When intermetallic CaY5In4 (P4/mmm, #123) is calculated with r2SCAN, the Vzz(Ca) is 0.55 ×10²¹ V/m², the quadrupole asymmetry parameter for calcium is 0.72, the magnitude of the Ca quadrupole coupling constant is 0.545 MHz and the highest ν_NQR(Ca) is 0.110 MHz.

We ran r2SCAN on intermetallic SrCaPtZn (Amm2, #38) and found that its Vzz(Pt) is -14.6 ×10²¹ V/m² and its quadrupole asymmetry parameter for platinum is 0.59.

We ran r2SCAN on ScIrGe (scandium iridium germanide) (P-62m, #189) and found that its Vzz(Ir) is 11.3 ×10²¹ V/m² and its quadrupole asymmetry parameter for iridium is 0.16.

When Al2Ir2CoMnHf2 (P-4m2, #115) is calculated with r2SCAN, the Vzz(Hf) is -4.82 ×10²¹ V/m², the magnitude of the Hf quadrupole coupling constant is 393 MHz and the highest ν_NQR(Hf) is 77.1 MHz.

When ordered Hg0.5Zn0.5Te (Pmn2_1, #31) is calculated with r2SCAN+rVV10, the Vzz(Hg) is -3.19 ×10²¹ V/m², the quadrupole asymmetry parameter for mercury is 0.62, the magnitude of the Hg quadrupole coupling constant is 29.9 MHz and the highest ν_NQR(Hg) is 15.9 MHz.

When NiCo2IrSe8 (nickel cobalt iridium selenide) (P2/m, #10) is calculated with r2SCAN, the Vzz(Ir) is 7.15 ×10²¹ V/m², the quadrupole asymmetry parameter for iridium is 0.83, the magnitude of the Ir quadrupole coupling constant is 141 MHz and the highest ν_NQR(Ir) is 78.2 MHz.

We ran r2SCAN on intermetallic BaMgPtZn2 (Imm2, #44) and found that its Vzz(Pt) is -17.6 ×10²¹ V/m² and its quadrupole asymmetry parameter for platinum is 0.66.

When LiAg2IrF8 (lithium silver iridium fluoride) (P2/m, #10) is calculated with r2SCAN+rVV10, the Vzz(Ir) is -30.5 ×10²¹ V/m², the quadrupole asymmetry parameter for iridium is 0.19, the magnitude of the Ir quadrupole coupling constant is 601 MHz and the highest ν_NQR(Ir) is 302 MHz.

When AgAuSe2 (silver gold selenide) (P2_1/c, #14) is calculated with r2SCAN, the Vzz(Au) is 20.7 ×10²¹ V/m², the quadrupole asymmetry parameter for gold is 0.46, the magnitude of the Au quadrupole coupling constant is 273 MHz and the highest ν_NQR(Au) is 141 MHz.

When CsAgHgCl4 (cesium silver mercury chloride) (P2_1/m, #11) is calculated with r2SCAN+rVV10, the Vzz(Hg) is 22.1 ×10²¹ V/m², the quadrupole asymmetry parameter for mercury is 0.86, the magnitude of the Hg quadrupole coupling constant is 207 MHz and the highest ν_NQR(Hg) is 115 MHz.

When Rb3Tl3HgCl8 (rubidium thallium mercury chloride) (R-3m, #166) is calculated with r2SCAN+rVV10, the Vzz(Hg) is -0.76 ×10²¹ V/m², the quadrupole asymmetry parameter for mercury is 0.00, the magnitude of the Hg quadrupole coupling constant is 7.16 MHz and the highest ν_NQR(Hg) is 3.58 MHz.

We ran r2SCAN+rVV10 on RbAuBr6 (rubidium gold bromide) (P-1, #2) and found that its Vzz(Au) is -5.76 ×10²¹ V/m² and its quadrupole asymmetry parameter for gold is 0.97.

We ran r2SCAN on intermetallic La2MgIr2 (Immm, #71) and found that its Vzz(Ir) is -27.6 ×10²¹ V/m², its quadrupole asymmetry parameter for iridium is 0.78, its magnitude of the Ir quadrupole coupling constant is 544 MHz and its highest ν_NQR(Ir) is 298 MHz.

We ran r2SCAN on Tl2IrF6 (P-3m1) and found that its Vzz(Ir) is 43.6 ×10²¹ V/m², its quadrupole asymmetry parameter for iridium is 0.00, its magnitude of the Ir quadrupole coupling constant is 860 MHz and its highest ν_NQR(Ir) is 430 MHz.

When Ca2IrSi2 (calcium iridium silicide) (P4/mbm, #127) is calculated with r2SCAN, the Vzz(Ir) is 38.6 ×10²¹ V/m² and the quadrupole asymmetry parameter for iridium is 0.00.

When intermetallic Mg4IrIn (C2/c, #15) is calculated with r2SCAN, the Vzz(Ir) is -38.0 ×10²¹ V/m², the quadrupole asymmetry parameter for iridium is 0.12, the magnitude of the Ir quadrupole coupling constant is 750 MHz and the highest ν_NQR(Ir) is 376 MHz.

When intermetallic Ni5AuZn6 (Cmmm, #65) is calculated with r2SCAN, the Vzz(Au) is 15.0 ×10²¹ V/m², the quadrupole asymmetry parameter for gold is 0.09, the magnitude of the Au quadrupole coupling constant is 199 MHz and the highest ν_NQR(Au) is 99.5 MHz.

We ran r2SCAN on intermetallic Hf3AuGa3 (C2/m, #12) and found that its Vzz(Au) is 18.6 ×10²¹ V/m², its quadrupole asymmetry parameter for gold is 0.41, its magnitude of the Au quadrupole coupling constant is 246 MHz and its highest ν_NQR(Au) is 126 MHz.

We ran r2SCAN on intermetallic Zr3RhIrIn3 (P-6, #174) and found that its Vzz(Ir) is 28.0 ×10²¹ V/m², its quadrupole asymmetry parameter for iridium is 0.00, its magnitude of the Ir quadrupole coupling constant is 552 MHz and its highest ν_NQR(Ir) is 276 MHz.

When intermetallic CaAuGa3 (I4mm, #107) is calculated with r2SCAN, the Vzz(Au) is -17.6 ×10²¹ V/m² and the quadrupole asymmetry parameter for gold is 0.00.

We ran r2SCAN+rVV10 on LaMgAuTe3 (P21/m) and found that its Vzz(Au) is 8.21 ×10²¹ V/m², its quadrupole asymmetry parameter for gold is 0.48, its magnitude of the Au quadrupole coupling constant is 109 MHz and its highest ν_NQR(Au) is 56.3 MHz.

When KAu2O4 (potassium gold oxide) (I4_1/a, #88) is calculated with r2SCAN, the Vzz(Au) is 16.2 ×10²¹ V/m² and the quadrupole asymmetry parameter for gold is 0.33.

We ran r2SCAN on intermetallic Sc5IrGa4 (P4/mmm, #123) and found that its Vzz(Ir) is -6.59 ×10²¹ V/m², its quadrupole asymmetry parameter for iridium is 0.00, its magnitude of the Ir quadrupole coupling constant is 130 MHz and its highest ν_NQR(Ir) is 65.0 MHz.

When intermetallic Sr3Au2In7 (R-3m, #166) is calculated with r2SCAN, the Vzz(Au) is -10.2 ×10²¹ V/m², the quadrupole asymmetry parameter for gold is 0.00, the magnitude of the Au quadrupole coupling constant is 135 MHz and the highest ν_NQR(Au) is 67.5 MHz.

We ran r2SCAN on intermetallic Hf7Pt3 (P6_3mc, #186) and found that its Vzz(Pt) is 45.0 ×10²¹ V/m² and its quadrupole asymmetry parameter for platinum is 0.01.

We ran r2SCAN on CaMg2Pt (Pnma) and found that its Vzz(Pt) is 15.7 ×10²¹ V/m² and its quadrupole asymmetry parameter for platinum is 0.42.

We ran r2SCAN on La2RhPt6B (R-3m) and found that its Vzz(Pt) is -24.6 ×10²¹ V/m² and its quadrupole asymmetry parameter for platinum is 0.29.

We ran r2SCAN on intermetallic MgIrIn4 (Pmma, #51) and found that its Vzz(Ir) is -3.66 ×10²¹ V/m² and its quadrupole asymmetry parameter for iridium is 0.66.

We ran r2SCAN+rVV10 on IrSbXeF12 (Cc, #9) and found that its Vzz(Ir) is 19.5 ×10²¹ V/m², its quadrupole asymmetry parameter for iridium is 0.67, its magnitude of the Ir quadrupole coupling constant is 384 MHz and its highest ν_NQR(Ir) is 206 MHz.

We ran r2SCAN on Ag3AuF6 (silver gold fluoride) (P2_1/c, #14) and found that its Vzz(Au) is -25.3 ×10²¹ V/m², its quadrupole asymmetry parameter for gold is 0.08, its magnitude of the Au quadrupole coupling constant is 335 MHz and its highest ν_NQR(Au) is 168 MHz.

We ran r2SCAN on TaPd5Au2 (I4/mmm) and found that its Vzz(Au) is 1.75 ×10²¹ V/m² and its quadrupole asymmetry parameter for gold is 0.00.

We ran r2SCAN+rVV10 on Pb2HgO2Br2 (C2/m) and found that its Vzz(Hg) is -56.6 ×10²¹ V/m², its quadrupole asymmetry parameter for mercury is 0.19, its magnitude of the Hg quadrupole coupling constant is 530 MHz and its highest ν_NQR(Hg) is 266 MHz.